Calculated properties

Within r²SCAN+U, SrCaFe2O5 [Pna2_1] is found to have a DOS effective mass m_d* of the conduction band of 12 m_e, a conduction band effective density of states N_c at 300 K of 1e+21 per cm³, an energy separation to the next conduction band of the same spin of 0.00 eV, a hole mass of 0.73 m_e, a hole DOS effective mass of 2.0 m_e and a 300 K effective density of valence-band states N_V of 6.9e+19 per cm³. Na2LiIBr6 [P1] was studied in r²SCAN+rVV10, where its DOS effective mass m_d* of the conduction band equals 5.6 m_e, its conduction band effective density of states N_c at 300 K equals 3.3e+20 per cm³, its energy separation between the two lowest conduction bands equals 0.09 eV, its hole mass equals 1.8 m_e, its hole DOS effective mass equals 2.0 m_e and its 300 K effective density of valence-band states N_V equals 6.9e+19 per cm³. Ag2GaBS4 [I-4] was studied in DFT (r2SCAN), where its DOS effective mass m_d* of the conduction band equals 0.22 m_e, its conduction band effective density of states N_c at 300 K equals 2.6e+18 per cm³, its energy separation between the two lowest conduction bands equals 0.58 eV, its hole mass equals 1.0 m_e, its hole DOS effective mass equals 2.5 m_e and its 300 K effective density of valence-band states N_V equals 1e+20 per cm³. Within r²SCAN+rVV10, Tl2Ca3F8 [C2/m] is found to have a DOS effective mass m_d* of the conduction band of 2.2 m_e, a conduction band effective density of states N_c at 300 K of 8.2e+19 per cm³, an energy separation between the two lowest conduction bands of 0.14 eV, a hole mass of 3.7 m_e, a hole DOS effective mass of 4.9 m_e and a 300 K effective density of valence-band states N_V of 2.7e+20 per cm³. Within r²SCAN+rVV10, YAsTe [Pnma] is found to have a DOS effective mass m_d* of the conduction band of 0.33 m_e, a conduction band effective density of states N_c at 300 K of 4.9e+18 per cm³, an energy separation between the two lowest conduction bands of 0.00 eV, a hole mass of 0.37 m_e, a hole DOS effective mass of 1.4 m_e and a 300 K effective density of valence-band states N_V of 4.3e+19 per cm³. C5H10N2O2 [P21/c] was studied in r²SCAN+rVV10, where its DOS effective mass m_d* of the conduction band equals 2.7 m_e, its conduction band effective density of states N_c at 300 K equals 1.1e+20 per cm³, its energy separation between the two lowest conduction bands equals 0.12 eV, its hole mass equals 4.9 m_e, its hole DOS effective mass equals 9.7 m_e and its 300 K effective density of valence-band states N_V equals 7.6e+20 per cm³. Within DFT (r2SCAN), KGeON [Pca2_1] is found to have a DOS effective mass m_d* of the conduction band of 0.37 m_e, a conduction band effective density of states N_c at 300 K of 5.7e+18 per cm³, an energy separation between the two lowest conduction bands of 2.04 eV, a hole mass of 3.9 m_e, a hole DOS effective mass of 4.2 m_e and a 300 K effective density of valence-band states N_V of 2.2e+20 per cm³. Within DFT (r2SCAN), AgCrTiS4 [Cm] is found to have a DOS effective mass m_d* of the conduction band of 1.4 m_e, a conduction band effective density of states N_c at 300 K of 4.3e+19 per cm³, an energy separation to the next conduction band of the same spin of 0.07 eV, a hole mass of 0.76 m_e, a hole DOS effective mass of 2.0 m_e and a 300 K effective density of valence-band states N_V of 6.9e+19 per cm³. Within r²SCAN+rVV10, CsLaTeS [R3m] is found to have a DOS effective mass m_d* of the conduction band of 1.5 m_e, a conduction band effective density of states N_c at 300 K of 4.4e+19 per cm³, an energy separation between the two lowest conduction bands of 1.12 eV, a hole mass of 1.1 m_e, a hole DOS effective mass of 2.1 m_e and a 300 K effective density of valence-band states N_V of 7.6e+19 per cm³. Within DFT (r2SCAN), LiTlTcF6 [P-31c] is found to have a DOS effective mass m_d* of the conduction band of 43 m_e, a conduction band effective density of states N_c at 300 K of 7.1e+21 per cm³, an energy separation to the next conduction band of the same spin of 0.02 eV, a hole mass of 35 m_e, a hole DOS effective mass of 20 m_e and a 300 K effective density of valence-band states N_V of 2.3e+21 per cm³. NaSn2(AsO4)3 [R-3c] was studied in DFT (r2SCAN), where its DOS effective mass m_d* of the conduction band equals 0.35 m_e, its conduction band effective density of states N_c at 300 K equals 5.3e+18 per cm³, its energy separation between the two lowest conduction bands equals 1.76 eV, its hole mass equals 2.3 m_e, its hole DOS effective mass equals 2.6 m_e and its 300 K effective density of valence-band states N_V equals 1e+20 per cm³. Within r²SCAN+rVV10, tribarium diarsenide (Ba3As2) [P-3m1] is found to have a DOS effective mass m_d* of the conduction band of 0.62 m_e, a conduction band effective density of states N_c at 300 K of 1.2e+19 per cm³, an energy separation between the two lowest conduction bands of 1.56 eV, a hole mass of 0.49 m_e, a hole DOS effective mass of 0.64 m_e and a 300 K effective density of valence-band states N_V of 1.3e+19 per cm³. Within r²SCAN+rVV10, Fr3Hg2Cl7 [I4/mmm] is found to have a DOS effective mass m_d* of the conduction band of 0.51 m_e, a conduction band effective density of states N_c at 300 K of 9e+18 per cm³, an energy separation between the two lowest conduction bands of 1.44 eV, a hole mass of 0.75 m_e, a hole DOS effective mass of 2.1 m_e and a 300 K effective density of valence-band states N_V of 7.5e+19 per cm³. Ba2LaRuO6 [C2/m] was studied in DFT (r2SCAN), where its DOS effective mass m_d* of the conduction band equals 1.8 m_e, its conduction band effective density of states N_c at 300 K equals 6.1e+19 per cm³, its energy separation to the next conduction band of the same spin equals 0.41 eV, its hole mass equals 2.8 m_e, its hole DOS effective mass equals 3.4 m_e and its 300 K effective density of valence-band states N_V equals 1.6e+20 per cm³. Within r²SCAN+rVV10, Na2(NH3)8P3H3 [P2_1/m] is found to have a DOS effective mass m_d* of the conduction band of 1.4 m_e, a conduction band effective density of states N_c at 300 K of 3.9e+19 per cm³, an energy separation between the two lowest conduction bands of 0.15 eV, a hole mass of 4.3 m_e, a hole DOS effective mass of 6.7 m_e and a 300 K effective density of valence-band states N_V of 4.3e+20 per cm³. Within r²SCAN+rVV10, La3CBr5 [C2/c] is found to have a DOS effective mass m_d* of the conduction band of 1.3 m_e, a conduction band effective density of states N_c at 300 K of 3.8e+19 per cm³, an energy separation between the two lowest conduction bands of 0.03 eV, a hole mass of 9.6 m_e, a hole DOS effective mass of 8.7 m_e and a 300 K effective density of valence-band states N_V of 6.5e+20 per cm³. Within r²SCAN+rVV10, HgMnGa4Se8 [C2] is found to have a DOS effective mass m_d* of the conduction band of 0.17 m_e, a conduction band effective density of states N_c at 300 K of 1.8e+18 per cm³, an energy separation to the next conduction band of the same spin of 0.72 eV, a hole mass of 2.2 m_e, a hole DOS effective mass of 5.3 m_e and a 300 K effective density of valence-band states N_V of 3.1e+20 per cm³. Within DFT (r2SCAN), BaInF5 [P21/c] is found to have a DOS effective mass m_d* of the conduction band of 0.62 m_e, a conduction band effective density of states N_c at 300 K of 1.2e+19 per cm³, an energy separation between the two lowest conduction bands of 0.32 eV, a hole mass of 29 m_e, a hole DOS effective mass of 13 m_e and a 300 K effective density of valence-band states N_V of 1.2e+21 per cm³. Within DFT (r2SCAN), Rb3(B12H12)At [R-3m] is found to have a DOS effective mass m_d* of the conduction band of 0.40 m_e, a conduction band effective density of states N_c at 300 K of 6.3e+18 per cm³, an energy separation between the two lowest conduction bands of 0.90 eV, a hole mass of 2.5 m_e, a hole DOS effective mass of 9.8 m_e and a 300 K effective density of valence-band states N_V of 7.7e+20 per cm³. Within r²SCAN+rVV10, C12H4N2S2 [P-1] is found to have a DOS effective mass m_d* of the conduction band of 2.7 m_e, a conduction band effective density of states N_c at 300 K of 1.1e+20 per cm³, an energy separation between the two lowest conduction bands of 0.03 eV, a hole mass of 3.0 m_e, a hole DOS effective mass of 5.4 m_e and a 300 K effective density of valence-band states N_V of 3.1e+20 per cm³. Na2TeBr6 [R-3] was studied in r²SCAN+rVV10, where its DOS effective mass m_d* of the conduction band equals 4.8 m_e, its conduction band effective density of states N_c at 300 K equals 2.7e+20 per cm³, its energy separation between the two lowest conduction bands equals 0.06 eV, its hole mass equals 7.2 m_e, its hole DOS effective mass equals 12 m_e and its 300 K effective density of valence-band states N_V equals 1e+21 per cm³. Within r²SCAN+U+rVV10, BaSr2MnCl8 [P2/m] is found to have a DOS effective mass m_d* of the conduction band of 0.34 m_e, a conduction band effective density of states N_c at 300 K of 4.9e+18 per cm³, an energy separation to the next conduction band of the same spin of 0.96 eV, a separation between the spin-up and spin-down conduction band minima of 0.15 eV, a hole mass of 4.0 m_e and a hole DOS effective mass of 3.6 m_e. K2Fe(CO3)(PO4) [P2_1/m] was studied in r²SCAN+U, where its DOS effective mass m_d* of the conduction band equals 21 m_e, its conduction band effective density of states N_c at 300 K equals 2.5e+21 per cm³, its energy separation to the next conduction band of the same spin equals 0.03 eV, its hole DOS effective mass equals 23 m_e, its 300 K effective density of valence-band states N_V equals 2.8e+21 per cm³ and its E(VB) − E(VB−1) in the spin channel of the valence-band maximum equals 0.00 eV. Within r²SCAN+rVV10, SrLaAuTeSe2 [Cmcm] is found to have a DOS effective mass m_d* of the conduction band of 1.2 m_e, a conduction band effective density of states N_c at 300 K of 3.4e+19 per cm³, an energy separation between the two lowest conduction bands of 0.00 eV, a hole mass of 0.61 m_e, a hole DOS effective mass of 1.2 m_e and a 300 K effective density of valence-band states N_V of 3.4e+19 per cm³. Cs2CuAuF8 [Immm] was studied in DFT (r2SCAN), where its DOS effective mass m_d* of the conduction band equals 31 m_e, its conduction band effective density of states N_c at 300 K equals 4.4e+21 per cm³, its energy separation between the two lowest conduction bands equals 1.32 eV, its hole mass equals 25 m_e, its hole DOS effective mass equals 25 m_e and its 300 K effective density of valence-band states N_V equals 3.1e+21 per cm³. Within r²SCAN+rVV10, Rb4CeDy3S8 [R-3m] is found to have a DOS effective mass m_d* of the conduction band of 0.88 m_e, a conduction band effective density of states N_c at 300 K of 2.1e+19 per cm³, an energy separation to the next conduction band of the same spin of 0.00 eV, a separation between the spin-up and spin-down conduction band minima of 0.04 eV, a hole DOS effective mass of 16 m_e and a 300 K effective density of valence-band states N_V of 1.6e+21 per cm³. Within r²SCAN+U, InVF4 [C2/c] is found to have a DOS effective mass m_d* of the conduction band of 18 m_e, a conduction band effective density of states N_c at 300 K of 2e+21 per cm³, an energy separation to the next conduction band of the same spin of 1.15 eV, a hole mass of 1.2 m_e, a hole DOS effective mass of 2.1 m_e and a 300 K effective density of valence-band states N_V of 7.5e+19 per cm³. C14H17NO3 [P-1] was studied in r²SCAN+rVV10, where its DOS effective mass m_d* of the conduction band equals 4.7 m_e, its conduction band effective density of states N_c at 300 K equals 2.5e+20 per cm³, its energy separation between the two lowest conduction bands equals 0.08 eV, its hole mass equals 4.8 m_e, its hole DOS effective mass equals 3.7 m_e and its 300 K effective density of valence-band states N_V equals 1.8e+20 per cm³. TlAg2SrCl8 [P2/m] was studied in r²SCAN+rVV10, where its DOS effective mass m_d* of the conduction band equals 7.9 m_e, its conduction band effective density of states N_c at 300 K equals 5.5e+20 per cm³, its energy separation to the next conduction band of the same spin equals 1.05 eV, its hole mass equals 3.7 m_e, its hole DOS effective mass equals 8.2 m_e and its 300 K effective density of valence-band states N_V equals 5.9e+20 per cm³. C12H14I2N2O8 [P-1] was studied in r²SCAN+rVV10, where its DOS effective mass m_d* of the conduction band equals 5.2 m_e, its conduction band effective density of states N_c at 300 K equals 3e+20 per cm³, its energy separation between the two lowest conduction bands equals 0.12 eV, its hole mass equals 15 m_e, its hole DOS effective mass equals 12 m_e and its 300 K effective density of valence-band states N_V equals 1e+21 per cm³. Within DFT (r2SCAN), Ba2Cu2GaF12 [P-1] is found to have a DOS effective mass m_d* of the conduction band of 14 m_e, a conduction band effective density of states N_c at 300 K of 1.4e+21 per cm³, an energy separation to the next conduction band of the same spin of 0.72 eV, a hole mass of 14 m_e, a hole DOS effective mass of 9.6 m_e and a 300 K effective density of valence-band states N_V of 7.4e+20 per cm³. Cd2PaPuO8 [Cmmm] was studied in DFT (r2SCAN), where its DOS effective mass m_d* of the conduction band equals 15 m_e, its conduction band effective density of states N_c at 300 K equals 1.4e+21 per cm³, its energy separation to the next conduction band of the same spin equals 0.00 eV, its hole mass equals 2.0 m_e, its hole DOS effective mass equals 5.5 m_e and its 300 K effective density of valence-band states N_V equals 3.2e+20 per cm³.